Simulation summary

## Al2CoIr (space group P4/mmm, tetragonal)
MACE-MPA-0 (machine-learned potential) results
cell volume per atom: 12.7 Å³/atom

## CdF2 (space group P3121)
PBEsol results
volumetric mass density: 6.388 g/cm^3
mean nearest-neighbor separation: 2.203 Å
lattice parameter along the a axis: 5.268 Å
c-axis lattice parameter: 4.881 Å
avg. NN distance at the Cd site (4 neighbors): 2.215 Å
lab value: CdF2 (Fm-3m): density = 6.33 g/cm³ (298 K)